Calculated properties

PBEsol run on BeSe in F-43m, No. 216, under [110] uniaxial tensile stress finished: true stress at 15% elongation = 13.2 GPa, true stress at 17.5% elongation = 14.2 GPa, true stress at 20% elongation = 15.0 GPa, true stress at 22.5% elongation = 15.5 GPa, true stress at 25% elongation = 15.8 GPa, true stress at 27.5% elongation = 15.8 GPa
r2SCAN on r2SCAN+rVV10 geometries run on amorphous Ta2O5 with 4.7 OH per nm², surface Ta atom (bonded to 5 O, and to O of the adsorbate; 3.7 Å below the adsorbate-free surface's top heavy atom) beside intact adsorbed acetic acid, coverage 0.79 per nm² (remark: one small patch, and a learned potential made the glass; the surface is metastable, as it has a lower form; at best metastable, as a reacted form is lower) finished: atoms-in-molecules (AIM) charge on Ta in the ground state = 2.94 e, Bader charge of Ta with the core hole (hole charge included) = 2.83 e
r²SCAN run on near-interface H_i at the GaN(0001)/Al2SiO5 interface, in a-Al2SiO5, 3.3 Å from interface 2 with the N face (000-1) of GaN, relaxed with 1 O bond(s) at charge +1 and 2 Al bond(s) at charge -1 (remark: one site in one model; shallow levels aren't counted; includes a wider rearrangement of the stack) finished: equilibrium trap charge state with the Fermi level at Ev of GaN = 1 e, charge state with the lowest formation energy for EF at the CBM of GaN = -1 e
DD-PBE0 on HSE06 geometries run on diamond (C), substitutional Be impurity neighboring a substitutional Sn impurity (Be(C)–Sn(C)), charge +1, spin 1/2, about Cs symmetry, nucleus: C with 4 C at 1.50 to 1.55 Å, 1.5 Å from the atom with the most spin, mean of 2 alike finished: carbon-13 contact hyperfine coupling = -6.70 MHz, dipolar ¹³C hyperfine coupling constant T (A∥ = a_iso + 2T) = 1.25 MHz, atomic spin population (Voronoi partitioning) = 0.004 electrons
r²SCAN run on amorphous mixed oxide of indium, gallium and zinc in the atomic proportions 1:4:1, O atom (bonded to 1 In and 2 Ga; 2.75 Å from the defect) at an O vacancy holding one H (charge -1; as H on metal; the missing O was bonded to 1 In, 1 Ga and 1 Zn; nearest metals Ga at 1.7 Å, In at 2.0 Å, Zn at 2.2 Å, Ga at 3.2 Å and Ga at 3.7 Å) (remark: such values missed their lab check; a learned potential made the glass; metals trap two of the electrons, and in HSE06 such forms are almost never as stable as charge +1) finished: oxygen-17 quadrupolar coupling C_Q = 5.97 MHz, quadrupolar asymmetry parameter ηQ = 0.06
RPBE//rev-vdW-DF2 run on cyclo[CCHCH(O)CHCH]* + O* → cyclo[CCCHCH(O)CH]* + OH* on Ir(100) (remark: not checked against measurements) finished: surface reaction energy ΔE, each adsorbate in its own cell = -0.12 eV
HSE06 run on 4H-SiC in P63mc, vacancy of Si next to interstitial O, on the quasi-cubic site of Si, net spin 1 μB at charge -1 and 0 μB at charge -2, in a metastable form at charge -1 (remark: the same atoms are lower as another defect; such values missed their lab check) finished: luminescence band width at 0 K for capture of a hole by the defect with charge -2 = 0.40 eV
HSE06 run on oxygen vacancy close to the interface between amorphous SiO2 and (-201) β-Ga2O3, 2.9 Å into β-Ga2O3 from interface 1, site bonded to 4 Ga (remark: one site in one model; one charge is only metastable; this method missed its lab check) finished: defect transition energy (0/-1) measured upward from the top of the β-Ga2O3 valence band = 4.24 eV, transition level below conduction band of β-Ga2O3 (0/-1) = -0.05 eV, 0/-1 trap level above the valence band edge of amorphous SiO2 = 5.08 eV, E_CBM(a-SiO2) − ε(0/-1) = 2.39 eV